| crystal | system | theory | remark | result |
|---|---|---|---|---|
| bare W(110) | reaction MoOF4 → MoF4* + O*, 1.13 nm² cell, gas at 10 Pa | transition-state theory on r2SCAN+rVV10 | this method missed its lab check on sticking probabilities; a higher saddle may lie on the way; a structure isn't fully relaxed; the adsorbed molecule has a nearly broken bond | log10 of the net turnover frequency in s⁻¹ at 150 °C, neglecting competing reactions 4.3; log10 of the net turnover frequency in s⁻¹ at 250 °C, neglecting competing reactions 4.2; log10 of the net turnover frequency in s⁻¹ at 350 °C, neglecting competing reactions 4.2; log10 of the net turnover frequency in s⁻¹ at 450 °C, neglecting competing reactions 4.2 |
| amorphous Si3N4 surface with 4.3 F atoms and 4.3 NH groups per nm² | reaction F* + BuSH → SBu* + HF (BuSH = butanethiol), 1.16 nm² cell, gas at 10 Pa | transition-state theory on optB88-vdW//r2SCAN+rVV10 | r2SCAN+rVV10 missed its lab check on sticking probabilities; its edge-sharing tetrahedra may be unusually reactive; one patch of a glass that a learned potential made; the slab has a lower form | log10 of the net turnover frequency in s⁻¹ at 150 °C, neglecting competing reactions -13.2; log10 of the net turnover frequency in s⁻¹ at 250 °C, neglecting competing reactions -10.9; log10 of the net turnover frequency in s⁻¹ at 350 °C, neglecting competing reactions -9.4; log10 of the net turnover frequency in s⁻¹ at 450 °C, neglecting competing reactions -8.2 |
| OH-terminated amorphous SiO2 (4.1 OH nm⁻²) | reaction O-H* + Hf(MeCp)2Me(OMe) → O-Hf(MeCp)2Me* + MeOH (Hf(MeCp)2Me(OMe) = methoxo(methyl)bis(methylcyclopentadienyl)hafnium) at a full inhibitor layer of trimethoxy(propyl)silane (bound by Si(nPr)(OMe)3 + H* → SiC5H13O2* + CH4O; 2.8 per nm²), 1.45 nm² cell, gas at 10 Pa | transition-state theory on ωB97M-V//r2SCAN+rVV10 | not checked against measurements; from a constrained structure, not a true saddle; one patch of a glass that a learned potential made; the final products' energy is unknown; the slab has a lower form; with estimated vibrations | log10 of the net turnover frequency in s⁻¹ at 150 °C, neglecting competing reactions -43.0; log10 of the net turnover frequency in s⁻¹ at 250 °C, neglecting competing reactions -35.7; log10 of the net turnover frequency in s⁻¹ at 350 °C, neglecting competing reactions -30.8 |
| Ru (0001), bare | reaction Ru(EtCp)2 → C14H17Ru* + H* (by C-H scission; Ru(EtCp)2 = bis(ethylcyclopentadienyl)ruthenium) at a full inhibitor layer of N,N-dimethylaniline (bound by PhNMe2 → C8H10N* + ½ H2; 1.9 per nm²), less one molecule per cell,, 1.57 nm² cell, gas at 10 Pa | transition-state theory on r2SCAN+rVV10 | not checked against measurements; assumes that the H is carried off; from a constrained structure, not a true saddle; with estimated vibrations | log10 of the net turnover frequency in s⁻¹ at 150 °C, neglecting competing reactions 4.2; log10 of the net turnover frequency in s⁻¹ at 250 °C, neglecting competing reactions 4.1; log10 of the net turnover frequency in s⁻¹ at 350 °C, neglecting competing reactions 4.1 |
| pristine TiN(100) | reaction MoO2Br2 → MoO2Br* + Br*, 1.16 nm² cell, gas at 10 Pa | transition-state theory on r2SCAN+rVV10 | this method missed its lab check on sticking probabilities; the product can fall back, so it assumes a further step that takes 1 s | log10 of the net turnover frequency in s⁻¹ at 150 °C, neglecting competing reactions -5.9; log10 of the net turnover frequency in s⁻¹ at 250 °C, neglecting competing reactions -4.6; log10 of the net turnover frequency in s⁻¹ at 350 °C, neglecting competing reactions -3.8; log10 of the net turnover frequency in s⁻¹ at 450 °C, neglecting competing reactions -3.2 |
| amorphous HfO2 with 6.7 OH per nm² | reaction O-H* + Hf(NMe2)4 → O-Hf(NMe2)3* + HNMe2 (Hf(NMe2)4 = tetrakis(dimethylamido)hafnium) at a full inhibitor layer of chlorotrimethylsilane (bound by SiMe3Cl + H* → SiC3H9* + HCl; 2.5 per nm²), less one molecule per cell,, 1.19 nm² cell, gas at 10 Pa | transition-state theory on ωB97M-V//r2SCAN+rVV10 | not checked against measurements; from a constrained structure, not a true saddle; one patch of a glass that a learned potential made; with estimated vibrations | log10 of the net turnover frequency in s⁻¹ at 150 °C, neglecting competing reactions 4.1; log10 of the net turnover frequency in s⁻¹ at 250 °C, neglecting competing reactions 4.1; log10 of the net turnover frequency in s⁻¹ at 350 °C, neglecting competing reactions 4.0 |
| Cu (111), bare | reaction Ru(EtCp)2 → Ru(EtCp)* + EtCp* (Ru(EtCp)2 = bis(ethylcyclopentadienyl)ruthenium) at a full inhibitor layer of pyrrole (bound by pyrrole → C4H4N* + ½ H2; 4.0 per nm²), 1.48 nm² cell, gas at 10 Pa | transition-state theory on rev-vdW-DF2//r2SCAN+rVV10 | not checked against measurements; from a constrained structure, not a true saddle; the final products' energy is unknown; the inhibitors move aside, over an unknown barrier; with estimated vibrations | log10 of the net turnover frequency in s⁻¹ at 150 °C, neglecting competing reactions -37.2; log10 of the net turnover frequency in s⁻¹ at 250 °C, neglecting competing reactions -30.2; log10 of the net turnover frequency in s⁻¹ at 350 °C, neglecting competing reactions -25.4 |
| OH-terminated amorphous Al2O3 (7.2 OH nm⁻²) | reaction O-H* + acetone → O-(acetone·H)*, 1.11 nm² cell, gas at 10 Pa | transition-state theory on HSE06-D3(BJ)//r2SCAN+rVV10 | r2SCAN+rVV10 missed its lab check on sticking probabilities; includes a surface proton's move; one patch of a glass that a learned potential made; the product can fall back, so it assumes a further step that takes 1 s; the slab has a lower form; with estimated vibrations | log10 of the net turnover frequency in s⁻¹ at 150 °C, neglecting competing reactions -17.0; log10 of the net turnover frequency in s⁻¹ at 250 °C, neglecting competing reactions -16.7; log10 of the net turnover frequency in s⁻¹ at 350 °C, neglecting competing reactions -16.5; log10 of the net turnover frequency in s⁻¹ at 450 °C, neglecting competing reactions -16.3 |